{"compound": "(111) surface of iridium with 25% of its fcc hollows occupied by oxygen in a 2×2 superstructure", "system": "Cl atom (bonded to Ta, and to Ir of the surface; one of 2 alike) of intact adsorbed TaCl5, surface coverage 0.98 nm⁻²", "method": "r²SCAN ΔSCF on r²SCAN+rVV10 geometries", "remark": "not checked against measurements; at best metastable, as a reacted form is lower; a bond of the surface opens", "Cl 2p3/2 XPS chemical shift from Cl in the 2.32 Å Cl–Ta bond of gas-phase TaCl5 (work function of the adsorbate-free surface added) [eV]": -1.98, "initial-state part of the Cl 2p3/2 shift (relative to Cl bonded to Ta in gaseous TaCl5, 2.32 Å from its heavy neighbour, after adding the adsorbate-free surface's work function) [eV]": 0.36, "final-state (screening) part of the Cl 2p3/2 shift (relative to Cl bonded to Ta in gaseous TaCl5, 2.32 Å from its heavy neighbour, after adding the adsorbate-free surface's work function) [eV]": -2.34}
{"compound": "the gas-phase reaction HfMe4 + H2S → HfMe3(SH) + CH4", "method": "ωB97M-V//PBE0-D3(BJ)", "remark": "not checked against measurements; a structure keeps a stray imaginary mode", "ΔrH(298 K) [kJ mol⁻¹]": -137.9, "ΔGr at 298 K and 1 bar [kJ mol⁻¹]": -141, "ΔGr at 500 K and 1 bar [kJ mol⁻¹]": -142, "ΔGr at 700 K and 1 bar [kJ mol⁻¹]": -142}